First-principles data

## BaLu<sub>2</sub>O<sub>4</sub> (space group Pnma), antisite lutetium on the barium sublattice
DD-RSH-CAM results
remark: further charges may be stable
charge-state transition level (+1/0) referenced to the VBM: 5.51 eV
charge-state transition level (+1/0) under the CBM: 0.55 eV

## Ba4Sn2O (space group P21/m), (110) surface, ending in Ba over Ba and Sn
r2SCAN results
surface energy σ: 0.4 J/m2

## PuB6 (space group Pm-3m), (111) surface, ending in 3 B over Pu
r2SCAN results
surface energy σ: 1.7 J/m2

## Zn<sub>2</sub>SnO<sub>4</sub> (space group Cmmm), substitutional nitrogen on the oxygen site, on the 4g position, fractional coordinates 0.25, 0, 0
r2SCAN with HSE06 band edges results
remark: further charges may be stable
charge-state transition level (0/-1) referenced to the VBM: 1.06 eV
charge-state transition level (0/-1) under the CBM: 1.43 eV

## NiPt (0001) (space group R-3m), terminated by Pt over Ni and, on the other side, terminated by Ni over Pt
r2SCAN results
mean specific surface energy: 1.90 J/m2
tensile surface stress averaged over both faces and all in-plane directions: 2.3 N/m

## Cu<sub>2</sub>HgSnS<sub>4</sub> (space group I-42m), isolated Si impurity
r2SCAN results
remark: it replaces Sn
ΔH<sub>sol</sub> at saturation: 0.16 eV
volume difference relative to the pure host: -16.4 Å³ per solute atom

## Mg<sub>3</sub>PdO<sub>2</sub>(BO<sub>3</sub>)<sub>2</sub> (11-1) (space group C2/m), terminated by O over 2 O
r2SCAN results
theoretical E<sub>g</sub>(surface): 0.71 eV

## monoclinic HfO<sub>2</sub> (space group P2<sub>1</sub>/c), substitutional sulfur on the oxygen site paired with a lithium interstitial
PBE0 results
remark: some electrons of S_O–Li_i(0) may be the host's own; a level of S_O–Li_i may be missing
charge-state transition level (+1/0) referenced to the VBM: 5.65 eV

## Sc<sub>3</sub>Co<sub>2</sub>Si<sub>3</sub> (001) (space group Cmcm), terminated by Sc over Co
r2SCAN results
electron work function: 3.2 eV

## Ni<sub>7</sub>Ge<sub>4</sub> (100) (space group Imm2), terminated by Ni<sub>7</sub>Ge<sub>4</sub> over Ni<sub>7</sub>Ge<sub>4</sub>
r2SCAN results
surface energy σ: 1.5 J/m2

## RbSO2F (space group P21/m), (10-1) surface, ending in S over 2 O, from the bulk band edges
HSE06 results
CBM depth below vacuum: 1.6 eV

## CaSc2S4 (space group Pnma), Zr on Sc's site, site 4c at 0.09 0.25 0.9, in the growth that favours it most
r2SCAN with HSE06 band edges results
formation energy (charge +1, Fermi level at VBM): -1.60 eV
formation energy (charge 0, Fermi level at VBM): 0.39 eV
formation energy (charge -1, Fermi level at VBM): 3.19 eV

## Ag<sub>6</sub>Mo<sub>10</sub>O<sub>33</sub> (space group P-1), hydrogen interstitial
DD-RSH-CAM results
remark: further charges may be stable
charge-state transition level (+1/0) referenced to the VBM: 2.60 eV
charge-state transition level (+1/0) under the CBM: 1.65 eV

## anatase TiO<sub>2</sub>, substitutional potassium on the titanium site
DD-RSH-CAM results
charge-state transition level (+3/+2) referenced to the VBM: 1.33 eV
charge-state transition level (+3/+2) under the CBM: 3.31 eV
charge-state transition level (-1/-3) referenced to the VBM: 2.73 eV
charge-state transition level (-1/-3) under the CBM: 1.92 eV

## wollastonite (CaSiO3) (space group P-1), neutral Si vacancy, site 2i at 0.23 0.11 0.31, Si-rich
r2SCAN results
formation energy E<sub>f</sub>: 12.6 eV

## BaTeS<sub>3</sub> (space group Pnma), antisite barium on the tellurium sublattice
r2SCAN+rVV10 with HSE06 band edges results
remark: further charges may be stable
charge-state transition level (+4/+2) referenced to the VBM: 0.20 eV
charge-state transition level (+4/+2) under the CBM: 2.48 eV
charge-state transition level (+2/0) referenced to the VBM: 1.07 eV
charge-state transition level (+2/0) under the CBM: 1.61 eV
charge-state transition level (0/-2) referenced to the VBM: 1.40 eV
charge-state transition level (0/-2) under the CBM: 1.28 eV

## ordered AlSb<sub>0.5</sub>As<sub>0.5</sub> (space group I-42d), arsenic-site vacancy
r2SCAN+rVV10 with HSE06 band edges results
charge-state transition level (+1/0) referenced to the VBM: 0.74 eV
charge-state transition level (+1/0) under the CBM: 1.09 eV
charge-state transition level (0/-1) referenced to the VBM: 0.78 eV
charge-state transition level (0/-1) under the CBM: 1.05 eV

## zinc-blende Si<sub>0.5</sub>Ge<sub>0.5</sub>, substitutional carbon on the silicon site paired with a germanium-site vacancy, compositionally ordered alloy
r2SCAN results
remark: C_Si–v_Ge(+1) can rearrange into a lower defect; C_Si–v_Ge(0) can rearrange into a lower defect; at or just beyond a band edge in HSE06
charge-state transition level (+1/0) referenced to the VBM: -0.05 eV

## CsCdP<sub>3</sub>O<sub>9</sub> (space group Pnma), hydrogen interstitial, growth conditions giving the lowest defect formation energy
r2SCAN with HSE06 band edges results
E<sub>form</sub> (E<sub>F</sub> at midgap): 1.20 eV

## ordered AgIn<sub>0.5</sub>Al<sub>0.5</sub>Se<sub>2</sub> (101) (space group I-4), terminated by Ag over Se and Ag, from the bulk band edges
r2SCAN+rVV10 results
ionization potential: 5.7 eV

## PdSeO<sub>3</sub> (space group P2<sub>1</sub>/m), substitutional carbon on the oxygen site, Wyckoff position 2e at (0.29, 0.25, 0.94)
r2SCAN+rVV10 with HSE06 band edges results
remark: further charges may be stable
charge-state transition level (0/-1) referenced to the VBM: 1.85 eV
charge-state transition level (0/-1) under the CBM: 0.99 eV

## CaPtGe<sub>2</sub> (space group Immm), migration of the germanium interstitial, path: the easiest
r2SCAN on a learned potential's paths results
migration barrier: 0.60 eV

## BaHfN<sub>2</sub> (space group P4/nmm), nitrogen-site vacancy, Wyckoff site 2c, atomic coordinates 0.25, 0.25, 0.68
r2SCAN with HSE06 band edges results
remark: further charges may be stable
emission linewidth at 300 K for electron capture by the +2 charge state: 0.37 eV

## Y3Al5O12 (space group Ia-3d), V migration by the interstitial mechanism, garnet, charge +4, unpaired electrons: 1
r2SCAN results
remark: In r2SCAN a form with the displaced host atom further from the guest, or the host further rearranged, lies up to 0.2 eV below the lowest compact form
ΔE<sub>m</sub> for 3D migration: 1.05 eV

## MgGaF<sub>5</sub> (space group C222<sub>1</sub>), substitutional oxygen on the fluorine site, site at 0.66 0 0, multiplicity 4, Wyckoff letter a
r2SCAN with HSE06 band edges results
zero-phonon line (ZPL) for hole capture at q = -1: 4.41 eV
d<sub>FC</sub> (hole capture, initial charge state -1): 1.78 eV
average phonon energy ⟨ħω⟩ for hole trapping at a defect of charge -1: 55 meV
lower bound on the HR factor for hole capture at charge -1: 32.3
classical activation barrier to radiationless hole capture at a centre of charge -1: 0.97 eV
peak emission energy E<sub>em</sub> for hole capture at charge -1 (if radiative): 2.63 eV

## Pd<sub>2</sub>PbBi (110) (space group Cm), terminated by Pd over Pb
r2SCAN results
electron work function: 4.1 eV

## pre-perovskite PbTiO3 (space group I4/m), Pb on Ti's site
r2SCAN with HSE06 band edges results
remark: further charges may be stable
charge-state transition level (0/-2) referenced to the VBM: 2.23 eV
charge-state transition level (0/-2) under the CBM: 1.28 eV

## TmWO<sub>4</sub>Cl (111) (space group P-1), terminated by Tm over O, from the bulk band edges
r2SCAN results
remark: 4f levels left out
CBM depth below vacuum: 3.1 eV

## KBaPO<sub>4</sub> (001) (space group Pnma), terminated by Ba over 2 O, from the bulk band edges
HSE06 results
CBM depth below vacuum: -1.4 eV

## AgInW<sub>2</sub>O<sub>8</sub> (space group P2/c), substitutional nickel on the indium site, growth conditions giving the lowest defect formation energy
r2SCAN with HSE06 band edges results
E<sub>form</sub> (E<sub>F</sub> at midgap): 0.43 eV

## Sr<sub>2</sub>NiRhGe<sub>2</sub> (space group Ibam)
r2SCAN+rVV10 results
energy of exfoliation: 54.4 meV/Å²
exfoliation energy per atom: 149 meV/atom
density of states D(E<sub>F</sub>) of the free-standing layer: 0.73 per eV per atom
single-layer work function Φ: 2.69 eV
monolayer thickness excluding van der Waals radii: 5.22 Å

## L10 NiCu (100), terminated by half a plane of Ni over Cu
r2SCAN results
direction-averaged surface stress (tensile positive): 2.1 N/m